Simulation summary

PET-MAD-S 1.6 (machine-learned potential) predicts that In2Ga2Al3As7 (R3m) has a bulk modulus of 62 GPa.
SevenNet-l3i5+D3(BJ) (machine-learned potential) predicts that orthorhombic Li2ZnGeS4 (Ama2) has a shear modulus (Hill average) of 18.23 GPa, a Young's modulus (Hill average) of 48.82 GPa, a highest zone-centre vibration of the computed cell of 464.3 cm⁻¹, an energy relative to the I-4 order of 12.14 meV/atom, a Poisson's ratio (Hill average) of 0.339 and a longitudinal speed of sound in a polycrystal of 4.996 km/s.
PBEsol gives trigonal VTi2Si3C6 (P3m1) an energy of formation of -0.02 eV per atom.
LDA gives tetragonal NiIn5 (I4/mcm) ((001) biaxial strain, ε∥ = +1.5%, ε⊥ = 0) a density of states within about 0.4 eV of the Fermi level of 0.372 states/eV per atom.
Experiment gives unstrained SnO2 (P42/mnm) a refractive index of 2 (at 589 nm). HSE06 gives alpha-PbO2-type SnO2 (Pbcn) (-4.5% biaxial strain in the (100) plane, other dimensions held) an onset of strong absorption (10 per μm) of 5.718 eV, a reflectance at 589 nm of 9.400 %, a refractive index at 589 nm of 1.884, an extinction coefficient at 589 nm of 0.000, a refractive index at 193 nm of 2.132 and an extinction coefficient at 193 nm of 0.250.
r²SCAN gives orthorhombic NiGe2 (Cmce) (shear strain of +2.25% between the [100] and [010] directions) a mean distance to the nearest neighbour of 2.473 Å, a shortest distance from Ge to its first shell of neighbours of 2.470 Å and a longest distance from Ge to its first shell of neighbours of 3.062 Å.
PET-OMat-S (machine-learned potential) gives scheelite-type LuVO4 (I41/a) (shear strain of +2.25% between the [001] and [100] directions) an energy relative to the unstrained cell of 0.986 meV/atom and a shear stress of 1.207 GPa.
MACE-MPA-0 (machine-learned potential) gives monoclinic Pb2P2O7 (C2/m) an energy of formation of -2.11 eV per atom.
PBEsol predicts that cubic MgTaRuPt (F-43m) has an energy of formation of -0.44 eV per atom.
SCAN+rVV10 predicts that trigonal YGeTaO6 (P312) has an energy relative to the P-31c order of 2.218 meV/atom.
HSE06 predicts that Zn4S2SeTe (Pm) has a shortest distance from Se to its first shell of neighbours of 2.424 Å and a longest distance from Se to its first shell of neighbours of 2.503 Å.
WC predicts that Li2HgSiSe4 (Pmn21) has a calculated smallest direct gap of 1.346 eV.
HSE12 predicts that orthorhombic SrBa3Ti4O12 (Amm2) has a calculated band gap of 3.75 eV.
OFR2 predicts that orthorhombic Ti5Co6Ni (Immm) (shear strain of +2.25% between the [010] and [100] directions) has a density of states within about 0.4 eV of the Fermi level of 0.785 states/eV per atom.
PBEsol predicts that trigonal ScInAl2N4 (P3m1) ([0001] axis strained uniaxially by -1%) has a static permittivity of 11.0.
PBEsol predicts that tetragonal Nb4Ge4BiSb3 (I4mm) has an energy of formation of -0.36 eV per atom.
PBEsol gives tetragonal SrCu2O2 (I41/amd) a volume of 14.4 Å³ per atom.
SOGGA11 gives orthorhombic MnNi5Cu6 (Immm) (at 9 GPa) a net moment of 0.38 μB per atom.
r2SCAN-L gives trigonal Hg2Be2SeTe3 (P3m1) ((10-10) in-plane biaxial strain of +1.6%) a volume of 28.1 Å³ per atom.
PBEsol gives tetragonal Ge2SiN4 (I-42d) ([001] axis strained uniaxially by -2%) a volume of 10.6 Å³ per atom.
PET-OMat-S (machine-learned potential) predicts that GaB4As3PSb (P1) has a volume of 16.0 Å³ per atom.
PBEsol gives tetragonal Fe6GaTl (P4/mmm) ((001) in-plane biaxial strain of +1.5%) an energy relative to the unstrained cell of 2.313 meV/atom and a mean in-plane stress, positive in tension of 1.963 GPa.
PBEsol predicts that Ba2Ru3O8 (C2/m) has a density of states within about 0.4 eV of the Fermi level of 0.663 states/eV per atom.
r²SCAN predicts that monoclinic Cd2Ge3O8 (C2/m) ([100] axis strained uniaxially by -2.4%) has a mean electron mass of 0.26 electron masses.